Q: What does HSE give for cubic ZrCa6Se8 (Fm-3m)?
A: The theoretical lowest direct bandgap is 2.571 eV.

Q: What does HSE06+D3(BJ) give for monoclinic Sb4O4SeS (Pm)?
A: The theoretical E_gap is 2.57 eV.

Q: What does r²SCAN give for ZrFe4Co (R3m)?
A: The E_form is -0.15 eV atom⁻¹.

Q: What does HSE12 give for orthorhombic PdV (Pmma) (remark: without LO-TO splitting)?
A: The top zone-centre optical mode is 229 cm-1.

Task: estimate the r²SCAN result for K2CaMg2Te4 (C2/m) (remark: doubtful).
Answer: hole eff. mass (directional harmonic avg.) 0.801 m0

Task: estimate the GGA-PBEsol result for orthorhombic In5As2Sb3 (Imm2).
Answer: softest optical mode frequency at q = 0 (negative if unstable) 34.33 cm-1

Q: What does PET-OMat-S (machine-learned potential) give for trigonal SbGa3P4 (P3m1)?
A: The elastic tensor component C11 is 108.0 GPa, the elastic tensor component C12 is 36.92 GPa, the elastic tensor component C13 is 26.91 GPa, the elastic tensor component C33 is 110.7 GPa and the elastic tensor component C44 is -23.15 GPa.

Task: estimate the PBEsol+DMFT result for rhombohedral NiGeSb (R-3m) (on the lattice of NiSnSb).
Answer: largest persistent d-electron local moment in the paramagnet 0.067 μB, largest instantaneous d-electron local moment 0.994 μB and mass enhancement factor 1.191